DFT results

According to r2SCAN meta-GGA, BaMgAsF [P4/nmm] has a volume of 23 Å3/atom.
According to r2SCAN+SOC, SrCu$_{3}$Al$_{2}$ [P6/mmm] has a volume of 17 Å3/atom.
At the DFT (PBEsol) level, ScY$_{2}$AlGaN$_{5}$ [Cm] shows a bulk modulus of 138 GPa.
At the DFT (PBEsol) level, ordered Sc$_{4.5}$Al$_{1.5}$N [P$\bar{3}$m1] (remark: doubtful: the average over energy may be far from the value at the Fermi level itself, and can even change the other way) shows an average DOS within approximately ±0.4 eV of the Fermi level of 0.753 states/eV per atom.
At the HSE06 hybrid DFT level, Nb$_{2}$WReS$_{8}$ [Pmm2] (at the lattice parameters of Nb$_{2}$WReSe$_{8}$) shows a theoretical band gap of 0.0 eV.
At the r2SCAN meta-GGA level, Ta$_{6}$PdPt [Pm$\bar{3}$] (uniaxial strain ∥ [111]: +1.6%) shows an average DOS within approximately ±0.2 eV of the Fermi level of 1.002 states/eV per atom, an E(ε) − E(0) of 2.846 meV per atom and a longitudinal stress in uniaxial tension (+) or compression (−) of 3.291 GPa.
According to r2SCAN+D3(BJ)-ATM, TiTe [P$\bar{6}$m2] has an average DOS within approximately ±0.2 eV of the Fermi level of 0.292 states/eV per atom and a ⟨v$_{F}$⟩ of 2.064 10⁵ m/s.
At the r2SCAN+rVV10 level, Si$_{2}$H$_{2}$Cl$_{4}$ [P2$_{1}$/c] (at p = 2 GPa) (remark: without LO-TO splitting) shows an ω$_{max}$(Γ) of 2317 1/cm.